First-principles data

substrate-free (100) film of beta-Ga₂O₃ (C2/m) made up of 6 cationic layers, bare (2×1) cell, 1 Sc_Ga per 35 Å², dopants in the cation layer beneath the outermost one, indexed on a 12.2 × 3.0 × 5.8 Å cell | PBEsol on r2SCAN+rVV10 geometries (remark: not checked against measurements) | solution energy (taking up bixbyite Sc2O3 and giving off β-Ga2O3): 0.267 eV per Sc | change in the vacuum level difference across the slab relative to the undoped slab (surface closer to the dopants minus surface farther away): -0.17 eV